Computed values

| Crystal | Space group | Case | Functional | Remark | Result |
|---|---|---|---|---|---|
| FePtCu2 | P4mm | - | PBEsol | - | density of states within about 0.2 eV of the Fermi level 0.609 states/eV per atom; mean Fermi velocity 4.487 10⁵ m/s; spin polarisation near the Fermi level -39.47 %; shear modulus (Hill average) 78.78 GPa; Young's modulus (Hill average) 208.0 GPa; elastic constant C11 321.5 GPa |
| LaRhNiSnAs | P4/nmm | - | PBEsol | without LO-TO splitting | highest zone-center phonon frequency 246 cm⁻¹ |
| Ca2Cu4GaSi3 | P-4m2 | neutral Ca vacancy, 30-atom cell | r2SCAN | - | mean outward shift of the defect site's first shell of neighbours -0.018 Å; largest shift of a host atom 0.041 Å |
| LaCo2AsN | Cmcm | (100) facet, t_film = 5.6 Å | PBEsol | - | work function 3.82 eV |
| Nb5Si2P | Fmmm | - | r2SCAN+D3(BJ) | - | density of states within about 0.4 eV of the Fermi level 0.479 states/eV per atom |
| D019 Ti3In | P63/mmc | Sn substituting for In, 1 in 6 | PBEsol | - | density of states within about 0.4 eV of the Fermi level 1.189 states/eV per atom |
| HfTa5Mo6 intermetallic | Immm | V_Ta[0] defect (site 3 of 3), 24-atom supercell | r2SCAN | - | density of states within about 0.4 eV of the Fermi level 0.953 states/eV per atom |
| V5Cr intermetallic | Cmmm | (100) facet, t_film = 4.1 Å | r2SCAN | - | work function 4.53 eV |